First-principles data

Task: estimate the DFT-PBEsol result for LiAsSe2 (Cm).
Answer: heat of formation -0.56 eV per atom

Task: estimate the PBE+D3(BJ) result for a free-standing 2D crystal of tantalum(IV) sulfide (parallel bilayer, S-on-S stacking).
Answer: work function φ 5.92 eV

Q: What does vdW-DF-cx give for VWSi2C4 (P3m1) (1:1 superlattice)?
A: The average DOS within approximately ±0.4 eV of the Fermi level is 0.470 states/eV per atom.

Task: estimate the DFT-r2SCAN result for ZrTaMo (Cmme) (2:2 superlattice).
Answer: average DOS within approximately ±0.4 eV of the Fermi level 1.062 states/eV per atom

Q: What does PW91 give for In2MnAlO6 (P-6m2) (1:1 superlattice)?
A: The average DOS within approximately ±0.4 eV of the Fermi level is 0.085 states/eV per atom, the spin polarization ratio near the Fermi energy is 18.16 % and the maximum spin magnetic moment on a single atom is 3.704 μB.

Task: estimate the PBE+D3 result for In2GaAlAs4 (Pmm2).
Answer: CBM effective mass 0.04 m0

Q: What does r2SCAN+D3(BJ) give for a free-standing 2D crystal of cadmium(II) chloride (180°-twisted bilayer, Cl-on-Cl stacking)?
A: The VBM depth below vacuum is 8.35 eV.

Q: What does PET-MAD-S 1.6+D3(BJ) (machine-learned potential) give for KLiClI (R3m)?
A: The heat of formation is -1.92 eV per atom.